formula, case, theory, remark, result
a-HfO2 (6.7 OH/nm²), "H2O adsorbed on a full inhibitor layer of iodoethane (bound by EtI → C2H5* + I*; 1.7 per nm²), 1.19 nm² of surface per supercell", HSE06-D3(BJ)//r²SCAN+rVV10, r2SCAN+rVV10 missed its lab check on layers' densities and losses; one patch of a glass that a learned potential made, "adsorption energy for molecular (undissociated) adsorption, negative if favorable -0.70 eV"
"NH/TiN(111) (1 ML, adsorbed at the next-layer N sites)", "reaction N-H* + HfCp(NMe2)3 → N-Hf(C5H5)(NMe2)2* + HNMe2 (HfCp(NMe2)3 = (cyclopentadienyl)tris(dimethylamido)hafnium), 0.93 nm² periodic slab, gas held at 10 Pa", transition-state theory on rev-vdW-DF2//r²SCAN+rVV10, this method missed its lab check on sticking probabilities; a higher saddle may lie on the way; crowded by its periodic images; the saddle covers only part of the step, Arrhenius activation energy of the reaction from the adsorbed state at 250 °C 1.79 eV; log10(k/s⁻¹) from the adsorbed state at 250 °C -7.3; log10 of the back-reaction rate constant in s⁻¹ at 250 °C 9.4; decadic logarithm of the reaction probability per incident molecule at 250 °C -19.9
amorphous SiO2 with 4.1 OH per nm², "reaction [C8H17O3P]H* + MoCl5 → [C8H17O3P]MoCl4* + HCl at a full inhibitor layer of octylphosphonic acid (bound by OctPO3H2 + OH* → PC8H18O3* + H2O; 4.1 per nm²), 1.45 nm² cell", r²SCAN+rVV10, not checked against measurements; one patch of a glass that a learned potential made; the slab has a lower form, reaction energy from the separated reactants to the adsorbed products 0.90 eV; E(separated products) − E(separated reactants) -0.07 eV
Ru(0001) (clean surface), "RuO4 adsorbed on a full inhibitor layer of 1-octanethiol (bound by OctSH → C8H17S* + ½ H2; 5.7 per nm²), less one molecule per cell,, 1.57 nm² of surface per supercell", transition-state theory on optB88-vdW//r²SCAN+rVV10, not checked against measurements; its electronic state is in doubt; the reference layer relaxed to a lower form; with estimated vibrations, Arrhenius activation energy of molecular desorption at 250 °C 3.72 eV; common logarithm of k_des in s⁻¹ for the molecularly adsorbed species leaving intact at 150 °C -26.6; common logarithm of k_des in s⁻¹ for the molecularly adsorbed species leaving intact at 250 °C -18.1; common logarithm of k_des in s⁻¹ for the molecularly adsorbed species leaving intact at 350 °C -12.4